Relaxed structures from a DFT study of Ag on Mo's site in free-standing monolayer 2H-MoSe2

They can include metastable forms and reference structures, such as a clean host or a free molecule. Learned potentials proposed many of the starting structures, and made any amorphous part.

A slab (AgMo35Se72, charge -1, net moment 4 μB), relaxed in rev-vdW-DF2:
108
Lattice="19.8217 0 0 -9.9108 17.1661 0 0 0 19" pbc="T T F"
Se 3.294 1.901 7.847
Se 6.61 1.907 7.831
Se 9.912 1.907 7.832
Se 13.214 1.906 7.831
Se -0.018 2.078 7.768
Se -1.663 4.832 7.811
Se 1.657 4.819 7.816
Se 4.957 4.769 7.828
Se 8.26 4.768 7.831
Se 11.563 4.767 7.832
Se 14.865 4.768 7.831
Se -3.307 7.644 7.826
Se 3.303 7.641 7.823
Se 6.608 7.63 7.828
Se 9.911 7.629 7.83
Se 13.213 7.628 7.829
Se -0.001 7.654 7.824
Se -4.944 10.481 7.825
Se -1.648 10.493 7.825
Se 1.647 10.494 7.824
Se 4.942 10.483 7.822
Se 8.258 10.492 7.827
Se 11.563 10.49 7.83
Se -6.558 13.312 7.813
Se -3.282 13.339 7.827
Se 0 13.347 7.826
Se 3.285 13.342 7.826
Se 6.568 13.321 7.821
Se 9.906 13.373 7.849
Se -8.116 16.111 7.768
Se 8.144 16.148 7.799
Se -4.906 16.191 7.818
Se -1.641 16.207 7.828
Se 1.638 16.206 7.827
Se 4.907 16.195 7.821
Se 16.533 1.893 7.851
Ag 0.267 0.15 9.497
Mo 1.66 2.945 9.499
Mo 4.959 2.863 9.501
Mo 8.261 2.86 9.503
Mo 11.562 2.86 9.504
Mo 14.863 2.862 9.503
Mo -1.671 2.967 9.501
Mo -3.311 5.748 9.502
Mo 3.309 5.745 9.499
Mo 6.607 5.724 9.5
Mo 9.911 5.723 9.502
Mo 13.215 5.724 9.502
Mo -0.003 5.759 9.5
Mo -4.955 8.584 9.502
Mo -1.653 8.595 9.501
Mo 1.651 8.594 9.5
Mo 4.951 8.584 9.499
Mo 8.258 8.584 9.5
Mo 11.564 8.582 9.501
Mo -6.587 11.424 9.502
Mo -3.294 11.436 9.502
Mo -0.002 11.443 9.502
Mo 3.293 11.438 9.5
Mo 6.585 11.421 9.5
Mo 9.91 11.442 9.5
Mo -8.18 14.237 9.501
Mo -4.924 14.285 9.503
Mo -1.642 14.299 9.503
Mo 1.641 14.299 9.503
Mo 4.925 14.288 9.502
Mo 8.189 14.263 9.502
Mo -6.527 17.13 9.501
Mo 6.534 17.125 9.502
Mo -3.281 17.159 9.503
Mo -0.002 17.163 9.504
Mo 3.273 17.158 9.504
Se 3.293 1.902 11.153
Se 6.609 1.908 11.174
Se 9.912 1.907 11.175
Se 13.215 1.906 11.176
Se 16.535 1.893 11.153
Se -0.017 2.075 11.23
Se -1.661 4.832 11.191
Se 1.657 4.818 11.183
Se 4.956 4.771 11.172
Se 8.259 4.77 11.172
Se 11.563 4.769 11.173
Se 14.866 4.769 11.174
Se -3.306 7.644 11.177
Se 3.304 7.641 11.175
Se 6.607 7.631 11.171
Se 9.91 7.631 11.172
Se 13.213 7.629 11.174
Se 0 7.654 11.176
Se -4.945 10.48 11.178
Se -1.648 10.492 11.179
Se 1.647 10.493 11.177
Se 4.943 10.482 11.177
Se 8.257 10.492 11.172
Se 11.562 10.49 11.172
Se -6.559 13.312 11.191
Se -3.283 13.338 11.179
Se 0 13.345 11.179
Se 3.285 13.34 11.177
Se 6.568 13.318 11.182
Se 9.907 13.372 11.153
Se -8.119 16.112 11.232
Se 8.144 16.146 11.206
Se -4.908 16.192 11.187
Se -1.642 16.206 11.179
Se 1.638 16.205 11.181
Se 4.908 16.194 11.184

A slab (AgMo35Se72, charge -2, net moment 1 μB), relaxed in rev-vdW-DF2:
108
Lattice="19.8217 0 0 -9.9108 17.1661 0 0 0 19" pbc="T T F"
Se 6.601 1.902 7.831
Se 9.909 1.903 7.831
Se 13.212 1.902 7.83
Se 16.526 1.898 7.847
Se -0.025 2.104 7.764
Se -1.663 4.835 7.808
Se 1.653 4.836 7.81
Se 4.948 4.765 7.831
Se 8.255 4.765 7.832
Se 11.562 4.766 7.832
Se 14.865 4.769 7.831
Se -3.306 7.646 7.824
Se 3.302 7.647 7.826
Se 6.603 7.629 7.831
Se 9.909 7.629 7.832
Se 13.214 7.628 7.83
Se -0.002 7.661 7.825
Se -4.943 10.48 7.824
Se -1.646 10.494 7.824
Se 1.649 10.497 7.824
Se 4.943 10.488 7.823
Se 8.253 10.489 7.83
Se 11.563 10.488 7.831
Se -6.557 13.309 7.808
Se -3.278 13.334 7.825
Se 0.004 13.345 7.824
Se 3.293 13.345 7.827
Se 6.58 13.328 7.821
Se 9.907 13.358 7.845
Se -8.106 16.093 7.767
Se -4.898 16.18 7.81
Se -1.638 16.202 7.826
Se 1.643 16.202 7.824
Se 4.921 16.199 7.82
Se 8.198 16.176 7.835
Se 3.273 1.89 7.862
Ag 0.389 0.229 9.499
Mo 4.95 2.858 9.501
Mo 8.256 2.855 9.501
Mo 11.559 2.857 9.501
Mo 14.858 2.861 9.501
Mo -1.705 2.979 9.501
Mo 1.64 2.979 9.5
Mo 6.601 5.721 9.501
Mo 9.908 5.72 9.501
Mo 13.214 5.724 9.501
Mo -3.308 5.754 9.501
Mo -0.003 5.768 9.501
Mo 3.304 5.752 9.501
Mo -4.953 8.584 9.501
Mo -1.654 8.599 9.501
Mo 1.65 8.6 9.501
Mo 4.949 8.588 9.501
Mo 8.254 8.581 9.501
Mo 11.565 8.58 9.501
Mo -6.582 11.424 9.501
Mo -3.291 11.434 9.501
Mo 0 11.444 9.501
Mo 3.294 11.44 9.501
Mo 6.581 11.426 9.501
Mo 9.907 11.435 9.501
Mo -8.188 14.199 9.501
Mo -4.918 14.279 9.501
Mo -1.638 14.295 9.501
Mo 1.644 14.298 9.501
Mo 4.933 14.292 9.501
Mo 8.208 14.261 9.501
Mo -6.513 17.096 9.5
Mo 6.544 17.138 9.501
Mo -3.278 17.151 9.501
Mo 0.001 17.158 9.501
Mo 3.275 17.152 9.501
Se 3.273 1.889 11.139
Se 6.601 1.902 11.171
Se 9.909 1.903 11.171
Se 13.212 1.902 11.172
Se 16.526 1.899 11.156
Se -0.025 2.103 11.236
Se -1.663 4.835 11.194
Se 1.653 4.835 11.191
Se 4.948 4.765 11.171
Se 8.254 4.765 11.17
Se 11.562 4.766 11.17
Se 14.865 4.769 11.171
Se -3.306 7.646 11.178
Se 3.302 7.647 11.176
Se 6.603 7.629 11.171
Se 9.909 7.629 11.17
Se 13.214 7.628 11.173
Se -0.002 7.661 11.177
Se -4.943 10.48 11.178
Se -1.646 10.494 11.178
Se 1.649 10.497 11.178
Se 4.943 10.487 11.179
Se 8.253 10.489 11.172
Se 11.563 10.488 11.171
Se -6.557 13.309 11.193
Se -3.279 13.334 11.177
Se 0.004 13.345 11.178
Se 3.293 13.345 11.175
Se 6.58 13.328 11.182
Se 9.908 13.359 11.157
Se -8.107 16.094 11.233
Se -4.898 16.18 11.191
Se -1.638 16.202 11.176
Se 1.643 16.202 11.179
Se 4.921 16.199 11.182
Se 8.198 16.176 11.168
